Computed values

According to r2SCAN, Y(CH3ON)2(HCO2)3 [C2] has a 2p orbital population per N atom (occupied states) of 4.1, a centre of gravity of the occupied N 2p states with respect to the top of the valence band of -5.16 eV, a 1s orbital population per H atom (occupied states) of 0.7, a centre of gravity of the occupied H 1s states with respect to the top of the valence band of -5.97 eV, a 4d orbital population per Y atom (occupied states) of 1.1 and a centre of gravity of the occupied Y 4d states with respect to the top of the valence band of -3.83 eV.
At the r2SCAN level, LaPd2Sn2 [I4/mmm] shows an electric field gradient (EFG) V_zz at lanthanum nuclei of -1.80 ×10²¹ V/m², a quadrupole asymmetry parameter for lanthanum of 0.00, a La quadrupolar coupling constant C_Q (absolute value) of 8.95 MHz, a maximum lanthanum nuclear quadrupole resonance (NQR) frequency of 1.92 MHz, an electric field gradient (EFG) V_zz at palladium nuclei of 0.95 ×10²¹ V/m² and a quadrupole asymmetry parameter for palladium of 0.00.
According to r2SCAN, SrPtAu2In [Imm2] has an electric field gradient (EFG) V_zz at strontium nuclei of 5.84 ×10²¹ V/m², a quadrupole asymmetry parameter for strontium of 0.03, a Sr quadrupolar coupling constant C_Q (absolute value) of 43.1 MHz, a maximum strontium nuclear quadrupole resonance (NQR) frequency of 7.18 MHz, an electric field gradient (EFG) V_zz at indium nuclei of 4.25 ×10²¹ V/m² and a quadrupole asymmetry parameter for indium of 0.14.
At the r2SCAN+rVV10 level, C12H18S6 [R-3] shows a ΔH_f of -0.06 eV atom⁻¹.